{"compound": "S-site Zn in free-standing 2H-WS2 single layer", "method": "HSE06", "equilibrium charge state at midgap [e]": 0.00, "most positive thermodynamically stable charge [e]": 1, "lowest stable charge state [e]": -1}
{"compound": "Fe adatom defect in free-standing monolayer MoSe2 (2H phase)", "method": "rev-vdW-DF2", "equilibrium charge state at midgap [e]": 0.00}